| Formula | Symmetry | Theory | Electron band mass [m_0] |
|---|---|---|---|
| Cd2SnSeS3 | Cm, #8 | TASK | 0.34 |